First-principles data

Co (space group P63/mmc), in compression along [10-10], other stresses relaxed by DFT (PBEsol) → lateral strain ε_lat normal to the plane containing the load axis and [-12-10] at 0.8% longitudinal compressive strain 0.1 %, lateral strain ε_lat normal to the plane containing the load axis and [-12-10] at 2% longitudinal compressive strain 0.3 %, lateral strain ε_lat normal to the plane containing the load axis and [-12-10] at 4% longitudinal compressive strain 0.5 %, lateral strain ε_lat normal to the plane containing the load axis and [-12-10] at 6% longitudinal compressive strain 0.6 %, lateral strain ε_lat normal to the plane containing the load axis and [-12-10] at 8% longitudinal compressive strain 0.4 %, lateral strain ε_lat normal to the plane containing the load axis and [-12-10] at 8.4% longitudinal compressive strain 0.2 %
Ir (space group Fm-3m), in compression along [100], other stresses relaxed by r2SCAN meta-GGA (remark: past the first instability in r2SCAN) → ε_trans along [010] at ε_axial = −10% 3.8 %, ε_trans along [010] at ε_axial = −12% 5.0 %, ε_trans along [010] at ε_axial = −14% 6.4 %, ε_trans along [010] at ε_axial = −15% 7.1 %, ε_trans along [010] at ε_axial = −16% 8.1 %
AuAl₂ (purple plague) (space group Fm-3m, No. 225), fluorite-type structure, in tension along [100], other stresses relaxed by r2SCAN meta-GGA (remark: past the first instability in r2SCAN) → lateral strain in the [010] direction at 17.5% elongation -5.9 %, lateral strain in the [010] direction at 20% elongation -6.5 %, lateral strain in the [010] direction at 22.5% elongation -7.0 %, lateral strain in the [010] direction at 25% elongation -7.5 %, lateral strain in the [010] direction at 27.5% elongation -8.0 %, lateral strain in the [010] direction at 30% elongation -8.3 %
CoSi₂ (cobalt disilicide) (space group Fm-3m, No. 225), fluorite-type structure, in tension along [100], other stresses relaxed by r2SCAN meta-GGA (remark: run without spin, though a magnetic state lies lower at the highest stress; past the first instability in r2SCAN) → lateral strain normal to both the tensile axis and [010] at 45% elongation -9.2 %, lateral strain normal to both the tensile axis and [010] at 47.5% elongation -9.4 %, lateral strain normal to both the tensile axis and [010] at 50% elongation -9.6 %, lateral strain normal to both the tensile axis and [010] at 52.5% elongation -9.7 %, lateral strain normal to both the tensile axis and [010] at 55% elongation -9.9 %, lateral strain normal to both the tensile axis and [010] at 57.5% elongation -10.0 %
MoSi2 (space group I4/mmm), C11b structure, in compression along [110], other stresses relaxed by r2SCAN meta-GGA (remark: past the first instability in r2SCAN) → lateral strain ε_lat normal to the plane containing the load axis and [001] at 16% longitudinal compressive strain 2.5 %, lateral strain ε_lat normal to the plane containing the load axis and [001] at 18% longitudinal compressive strain 3.4 %, lateral strain ε_lat normal to the plane containing the load axis and [001] at 19% longitudinal compressive strain 4.1 %, lateral strain ε_lat normal to the plane containing the load axis and [001] at 20% longitudinal compressive strain 5.0 %
AlN (aluminum nitride) (space group P6₃mc, No. 186), wurtzite structure, in tension along [2-1-13], other stresses relaxed by r2SCAN meta-GGA → lateral strain normal to both the tensile axis and [01-10] at 1% elongation -0.3 %, lateral strain normal to both the tensile axis and [01-10] at 2.5% elongation -0.7 %, lateral strain normal to both the tensile axis and [01-10] at 5% elongation -1.5 %, lateral strain normal to both the tensile axis and [01-10] at 7.5% elongation -2.3 %, lateral strain normal to both the tensile axis and [01-10] at 10% elongation -3.2 %, lateral strain normal to both the tensile axis and [01-10] at 12.5% elongation -4.2 %
GaAs (gallium arsenide) (space group F-43m, No. 216), in tension along [111], other stresses relaxed by r2SCAN meta-GGA → lateral strain in the [1-10] direction at 1% elongation -0.2 %, lateral strain in the [1-10] direction at 2.5% elongation -0.4 %, lateral strain in the [1-10] direction at 5% elongation -0.7 %, lateral strain in the [1-10] direction at 7.5% elongation -1.0 %, lateral strain in the [1-10] direction at 10% elongation -1.2 %, lateral strain in the [1-10] direction at 12.5% elongation -1.3 %
GaN (gallium nitride) (space group P6₃mc, No. 186), wurtzite structure, under a constant hydrostatic tension of 2 GPa, in tension along [2-1-10], other stresses relaxed, stress and strain counted from the hydrostatic state by r2SCAN meta-GGA → lateral strain in the [0001] direction at 30% elongation -5.1 %
TaN (tantalum nitride) (space group P-6m2, No. 187), WC-type structure, in compression along [10-10], other stresses relaxed by r2SCAN meta-GGA → ε_trans along [-12-10] at ε_axial = −12% 5.0 %, ε_trans along [-12-10] at ε_axial = −14% 6.6 %, ε_trans along [-12-10] at ε_axial = −16% 8.7 %, ε_trans along [-12-10] at ε_axial = −16.6% 9.5 %, ε_trans along [-12-10] at ε_axial = −18% 12.2 %, ε_trans along [-12-10] at ε_axial = −20% 26.7 %
HfO₂ (hafnia) (space group P2₁/c, No. 14), baddeleyite structure, axes a < b < c, β = 100°, in compression along [010], other stresses relaxed by r2SCAN meta-GGA → ε_trans along [100] at ε_axial = −0.8% 0.4 %, ε_trans along [100] at ε_axial = −2% 0.8 %, ε_trans along [100] at ε_axial = −4% 1.5 %, ε_trans along [100] at ε_axial = −6% 2.1 %, ε_trans along [100] at ε_axial = −8% 2.7 %, ε_trans along [100] at ε_axial = −9% 3.0 %
CaF₂ (calcium fluoride) (space group Fm-3m, No. 225), fluorite-type structure, in tension along [111], other stresses relaxed by r2SCAN meta-GGA → lateral strain in the [1-10] direction at 1% elongation -0.3 %, lateral strain in the [1-10] direction at 2.5% elongation -0.8 %, lateral strain in the [1-10] direction at 5% elongation -1.5 %, lateral strain in the [1-10] direction at 7.5% elongation -2.2 %, lateral strain in the [1-10] direction at 10% elongation -2.8 %
SiO2 (space group P3121), α-quartz structure, in tension along [2-1-10], other stresses relaxed by r2SCAN meta-GGA → lateral strain normal to both the tensile axis and [01-10] at 1% elongation -0.1 %, lateral strain normal to both the tensile axis and [01-10] at 2.5% elongation -0.3 %, lateral strain normal to both the tensile axis and [01-10] at 5% elongation -0.9 %, lateral strain normal to both the tensile axis and [01-10] at 7.5% elongation -1.7 %, lateral strain normal to both the tensile axis and [01-10] at 10% elongation -2.8 %, lateral strain normal to both the tensile axis and [01-10] at 12.5% elongation -3.9 %
Ge (space group Fd-3m), under a constant hydrostatic pressure of 4 GPa, in tension along [111], other stresses relaxed, stress and strain counted from the hydrostatic state by r2SCAN meta-GGA → lateral strain in the [1-10] direction at 1% elongation -0.2 %, lateral strain in the [1-10] direction at 2.5% elongation -0.4 %, lateral strain in the [1-10] direction at 5% elongation -0.8 %, lateral strain in the [1-10] direction at 7.5% elongation -1.0 %, lateral strain in the [1-10] direction at 10% elongation -1.3 %, lateral strain in the [1-10] direction at 12.5% elongation -1.5 %
Ru (space group P63/mmc), under a constant hydrostatic pressure of 8 GPa, in tension along [0001], other stresses relaxed, stress and strain counted from the hydrostatic state by r2SCAN meta-GGA → lateral strain in the [2-1-10] direction at 1% elongation -0.2 %, lateral strain in the [2-1-10] direction at 2.5% elongation -0.6 %, lateral strain in the [2-1-10] direction at 5% elongation -1.0 %, lateral strain in the [2-1-10] direction at 7.5% elongation -1.4 %
TiN (space group Fm-3m), under a constant hydrostatic tension of 2 GPa, in tension along [111], other stresses relaxed, stress and strain counted from the hydrostatic state by r2SCAN meta-GGA (remark: past the first instability in r2SCAN) → lateral strain in the [1-10] direction at 15% elongation -2.6 %, lateral strain in the [1-10] direction at 17.5% elongation -2.8 %, lateral strain in the [1-10] direction at 20% elongation -3.0 %, lateral strain in the [1-10] direction at 22.5% elongation -3.2 %, lateral strain in the [1-10] direction at 25% elongation -3.3 %, lateral strain in the [1-10] direction at 27.5% elongation -3.4 %
Ti (titanium) (space group P6₃/mmc, No. 194), in tension along [0001], other stresses relaxed by r2SCAN meta-GGA (remark: in r2SCAN the structure is unstable, or nearly so, even before it's strained) → lateral strain in the [2-1-10] direction at 30% elongation -7.1 %, lateral strain in the [2-1-10] direction at 32.5% elongation -7.4 %, lateral strain in the [2-1-10] direction at 35% elongation -7.5 %, lateral strain in the [2-1-10] direction at 37.5% elongation -7.7 %, lateral strain in the [2-1-10] direction at 40% elongation -7.8 %, lateral strain in the [2-1-10] direction at 42.5% elongation -7.9 %
W (space group Im-3m), under a constant hydrostatic tension of 2 GPa, in tension along [100], other stresses relaxed, stress and strain counted from the hydrostatic state by r2SCAN meta-GGA → lateral strain in the [010] direction at 1% elongation -0.3 %, lateral strain in the [010] direction at 2.5% elongation -0.6 %, lateral strain in the [010] direction at 5% elongation -1.3 %, lateral strain in the [010] direction at 7.5% elongation -2.0 %, lateral strain in the [010] direction at 10% elongation -2.7 %, lateral strain in the [010] direction at 12.5% elongation -3.5 %
Al (aluminum) (space group Fm-3m, No. 225), under a constant hydrostatic tension of 2 GPa, in tension along [100], other stresses relaxed, stress and strain counted from the hydrostatic state by r2SCAN meta-GGA (remark: past the first instability in r2SCAN) → lateral strain in the [010] direction at 20% elongation -3.5 %, lateral strain in the [010] direction at 22.5% elongation -3.6 %, lateral strain in the [010] direction at 25% elongation -3.7 %, lateral strain in the [010] direction at 27.5% elongation -3.8 %, lateral strain in the [010] direction at 30% elongation -4.0 %, lateral strain in the [010] direction at 32.5% elongation -4.1 %
WSi2 (space group I4/mmm), C11b structure, in tension along [110], other stresses relaxed by r2SCAN meta-GGA (remark: past the first instability in r2SCAN) → lateral strain in the [001] direction at 27.5% elongation -1.4 %
NiSi (nickel monosilicide) (space group Pnma, No. 62), MnP-type structure, axes b < a < c, in compression along [100], other stresses relaxed by r2SCAN meta-GGA → lateral strain ε_lat normal to the plane containing the load axis and [010] at 0.8% longitudinal compressive strain -0.1 %, lateral strain ε_lat normal to the plane containing the load axis and [010] at 2% longitudinal compressive strain -0.2 %, lateral strain ε_lat normal to the plane containing the load axis and [010] at 4% longitudinal compressive strain -0.1 %, lateral strain ε_lat normal to the plane containing the load axis and [010] at 6% longitudinal compressive strain 0.2 %, lateral strain ε_lat normal to the plane containing the load axis and [010] at 8% longitudinal compressive strain 0.4 %, lateral strain ε_lat normal to the plane containing the load axis and [010] at 10% longitudinal compressive strain 0.9 %
TiSi₂ (titanium disilicide) (space group Fddd, No. 70), C54 structure, axes b < a < c, in compression along [001], other stresses relaxed by r2SCAN meta-GGA → lateral strain ε_lat normal to the plane containing the load axis and [100] at 0.8% longitudinal compressive strain 0.2 %, lateral strain ε_lat normal to the plane containing the load axis and [100] at 2% longitudinal compressive strain 0.5 %, lateral strain ε_lat normal to the plane containing the load axis and [100] at 4% longitudinal compressive strain 1.1 %, lateral strain ε_lat normal to the plane containing the load axis and [100] at 6% longitudinal compressive strain 1.9 %, lateral strain ε_lat normal to the plane containing the load axis and [100] at 8% longitudinal compressive strain 2.9 %, lateral strain ε_lat normal to the plane containing the load axis and [100] at 10% longitudinal compressive strain 3.9 %
RuAl (ruthenium aluminide) (space group Pm-3m, No. 221), in compression along [110], other stresses relaxed by r2SCAN meta-GGA (remark: run without spin, though a magnetic state lies lower at the highest stress; past the first instability in r2SCAN) → ε_trans along [001] at ε_axial = −12% 7.1 %, ε_trans along [001] at ε_axial = −14% 9.1 %, ε_trans along [001] at ε_axial = −15% 10.2 %, ε_trans along [001] at ε_axial = −16% 11.4 %
Al2O3 (space group R-3c), corundum-type structure, in tension along [0001], other stresses relaxed by r2SCAN meta-GGA → lateral strain in the [2-1-10] direction at 1% elongation -0.2 %, lateral strain in the [2-1-10] direction at 2.5% elongation -0.4 %, lateral strain in the [2-1-10] direction at 5% elongation -0.8 %, lateral strain in the [2-1-10] direction at 7.5% elongation -1.1 %, lateral strain in the [2-1-10] direction at 10% elongation -1.3 %, lateral strain in the [2-1-10] direction at 12.5% elongation -1.6 %
Si (silicon) (space group Fd-3m, No. 227), ordered alloy with germanium at a site fraction x = 1/8 on the silicon sublattice, neutral Si7Ge cell of symmetry P-43m, in tension along [111], other stresses relaxed by r2SCAN meta-GGA → lateral strain normal to both the tensile axis and [1-10] at 1% elongation -0.2 %, lateral strain normal to both the tensile axis and [1-10] at 2.5% elongation -0.4 %, lateral strain normal to both the tensile axis and [1-10] at 5% elongation -0.7 %, lateral strain normal to both the tensile axis and [1-10] at 7.5% elongation -1.0 %, lateral strain normal to both the tensile axis and [1-10] at 10% elongation -1.2 %, lateral strain normal to both the tensile axis and [1-10] at 12.5% elongation -1.3 %
LiNbO3 (space group R3c), LiNbO3-type structure, in compression along [2-1-10], other stresses relaxed by r2SCAN meta-GGA → ε_trans along [01-10] at ε_axial = −0.8% 0.2 %, ε_trans along [01-10] at ε_axial = −2% 0.5 %, ε_trans along [01-10] at ε_axial = −4% 1.1 %, ε_trans along [01-10] at ε_axial = −6% 1.8 %, ε_trans along [01-10] at ε_axial = −8% 2.6 %, ε_trans along [01-10] at ε_axial = −10% 3.6 %
Ta (space group Im-3m), under a constant hydrostatic tension of 2 GPa, in tension along [111], other stresses relaxed, stress and strain counted from the hydrostatic state by r2SCAN meta-GGA (remark: the structure may change to another form before the highest stress; past the first instability in r2SCAN) → lateral strain normal to both the tensile axis and [1-10] at 20% elongation -5.7 %, lateral strain normal to both the tensile axis and [1-10] at 22.5% elongation -6.1 %, lateral strain normal to both the tensile axis and [1-10] at 25% elongation -6.5 %, lateral strain normal to both the tensile axis and [1-10] at 27.5% elongation -7.0 %, lateral strain normal to both the tensile axis and [1-10] at 30% elongation -7.4 %, lateral strain normal to both the tensile axis and [1-10] at 32.5% elongation -7.8 %
NbN (space group Fm-3m), in tension along [111], other stresses relaxed by r2SCAN meta-GGA (remark: in r2SCAN the structure is unstable, or nearly so, even before it's strained) → lateral strain in the [1-10] direction at 1% elongation -0.4 %, lateral strain in the [1-10] direction at 2.5% elongation -1.0 %, lateral strain in the [1-10] direction at 5% elongation -1.9 %, lateral strain in the [1-10] direction at 7.5% elongation -2.8 %, lateral strain in the [1-10] direction at 10% elongation -3.7 %, lateral strain in the [1-10] direction at 12.5% elongation -4.6 %
LiTaO₃ (lithium tantalate) (space group R3c, No. 161), LiNbO3-type structure, in tension along [10-11], other stresses relaxed by r2SCAN meta-GGA → lateral strain in the [-12-10] direction at 1% elongation -0.3 %, lateral strain in the [-12-10] direction at 2.5% elongation -0.7 %, lateral strain in the [-12-10] direction at 5% elongation -1.2 %, lateral strain in the [-12-10] direction at 7.5% elongation -1.5 %, lateral strain in the [-12-10] direction at 8.8% elongation -1.6 %, lateral strain in the [-12-10] direction at 10% elongation -1.7 %
C (carbon) (space group Fd-3m, No. 227), in compression along [111], other stresses relaxed by r2SCAN meta-GGA → lateral strain ε_lat normal to the plane containing the load axis and [1-10] at 0.8% longitudinal compressive strain 0.0 %, lateral strain ε_lat normal to the plane containing the load axis and [1-10] at 2% longitudinal compressive strain 0.1 %, lateral strain ε_lat normal to the plane containing the load axis and [1-10] at 4% longitudinal compressive strain 0.2 %, lateral strain ε_lat normal to the plane containing the load axis and [1-10] at 6% longitudinal compressive strain 0.4 %, lateral strain ε_lat normal to the plane containing the load axis and [1-10] at 8% longitudinal compressive strain 0.5 %, lateral strain ε_lat normal to the plane containing the load axis and [1-10] at 10% longitudinal compressive strain 0.7 %
SiC (space group F-43m), in tension along [100], other stresses relaxed by r2SCAN meta-GGA → lateral strain in the [010] direction at 15% elongation -2.1 %, lateral strain in the [010] direction at 17.5% elongation -2.3 %, lateral strain in the [010] direction at 20% elongation -2.3 %, lateral strain in the [010] direction at 22.5% elongation -2.2 %, lateral strain in the [010] direction at 25% elongation -2.1 %, lateral strain in the [010] direction at 27.5% elongation -1.8 %
BaTiO₃ (BTO) (space group P4mm, No. 99), tetragonal perovskite structure, in tension along [110], other stresses relaxed by r2SCAN meta-GGA (remark: in r2SCAN the structure is unstable, or nearly so, even before it's strained) → lateral strain normal to both the tensile axis and [001] at 30% elongation 0.8 %, lateral strain normal to both the tensile axis and [001] at 32.5% elongation 1.1 %, lateral strain normal to both the tensile axis and [001] at 35% elongation 1.3 %, lateral strain normal to both the tensile axis and [001] at 37.5% elongation 1.5 %, lateral strain normal to both the tensile axis and [001] at 40% elongation 1.7 %, lateral strain normal to both the tensile axis and [001] at 42.5% elongation 1.9 %
HfN (space group Fm-3m), in tension along [100], other stresses relaxed by r2SCAN meta-GGA (remark: past the first instability in r2SCAN) → lateral strain normal to both the tensile axis and [010] at 8.8% elongation -1.2 %, lateral strain normal to both the tensile axis and [010] at 10% elongation -1.4 %, lateral strain normal to both the tensile axis and [010] at 11% elongation -1.6 %, lateral strain normal to both the tensile axis and [010] at 12.5% elongation -1.8 %, lateral strain normal to both the tensile axis and [010] at 15% elongation -2.1 %